First-principles data

We ran DFT-r2SCAN on the (100) surface of Hf2Cu2In (P42/mnm) and found that its work function Φ is 3.93 eV. When the (0001) surface of YB (R-3m) is calculated with r²SCAN+D4, the work function Φ is 3.83 eV. We ran DFT-r2SCAN on the (211) face of Fe2IrB2 (P4/mbm) and found that its work function Φ is 4.81 eV. When the (120) face of Hf4NiGe4 (Pnma) (without spin polarization) is calculated with DFT-PBEsol, the work function Φ is 4.16 eV. We ran DFT-r2SCAN on the (10-10) face of V5CAs3 (P63/mcm) and found that its work function Φ is 4.74 eV. We ran DFT-r2SCAN on the (11-22) face of Sm2RhGe3 (P63/mmc) and found that its work function Φ is 3.63 eV. We ran DFT-r2SCAN on the (001) face of Cu2Sn (P4/nmm) and found that its work function Φ is 4.59 eV. We ran r²SCAN+rVV10 on the (010) face of Pt3SnBi2 (Cmcm) and found that its work function Φ is 4.39 eV. When the (20-1) surface of Y4CI5 (C2/m) is calculated with r²SCAN+rVV10, the work function Φ is 3.78 eV. When the (01-15) face of Ho4Se3 (R-3m) is calculated with r²SCAN+rVV10, the work function Φ is 2.97 eV. When the (103) face of PrPd2Si2 (I4/mmm) is calculated with DFT-r2SCAN, the work function Φ is 3.88 eV. When the (010) surface of Cu2GaTe3 (Cc) is calculated with DFT-r2SCAN, the work function Φ is 5.29 eV.